formula	space group	functional	result
yttrium nickel palladium carbide Y2NiPdC	P4/mmm, no. 123	r2SCAN	incompressibility 119 GPa
ScPd3Ga intermetallic	Cmcm, no. 63	r2SCAN	Sc 3d contribution to N(EF) in states per eV per Sc atom 0.59; Pd 4d contribution to N(EF) in states per eV per Pd atom 0.20; Ga 4s contribution to N(EF) in states per eV per Ga atom 0.060; Ga 4p contribution to N(EF) in states per eV per Ga atom 0.52
PdPtTeO6	P-31c, no. 163	r2SCAN	⟨q_Bader⟩(Pd) 1.23 e; ⟨q_Bader⟩(Pt) 1.66 e; ⟨q_Bader⟩(Te) 3.31 e; ⟨q_Bader⟩(O) -1.03 e
Li2ScHfPd2In2	P-4m2	r2SCAN	imaginary part of the interband dielectric function at 0.5 eV 14; imaginary part of the interband dielectric function at 0.75 eV 3.0; imaginary part of the interband dielectric function at 1 eV 1.4; imaginary part of the interband dielectric function at 1.25 eV 1.6; imaginary part of the interband dielectric function at 1.5 eV 8.9; imaginary part of the interband dielectric function at 2 eV 21
Ba2SbSe3	Immm, no. 71	r²SCAN+rVV10	Ba 5d contribution to N(EF) in states per eV per Ba atom 0.034; Sb 5s contribution to N(EF) in states per eV per Sb atom 0.10; Sb 5p contribution to N(EF) in states per eV per Sb atom 0.39; Se 4p contribution to N(EF) in states per eV per Se atom 0.13
Y3RuRh2 intermetallic	P4/mmm, no. 123	r2SCAN	first-neighbor distance r(Y–Ru) 2.93 Å; first-neighbor distance r(Y–Rh) 2.94 Å
ScFeGa5 intermetallic	P4/mmm, no. 123	r2SCAN	Sc 3d contribution to N(EF) in states per eV per Sc atom 0.37; Fe 3d contribution to N(EF) in states per eV per Fe atom 0.53; Ga 4s contribution to N(EF) in states per eV per Ga atom 0.024; Ga 4p contribution to N(EF) in states per eV per Ga atom 0.14
Ni3FeSn2(PO4)6	R3, no. 146	r²SCAN+U	DOS at the Fermi level (SOC included) 0.25 per eV per atom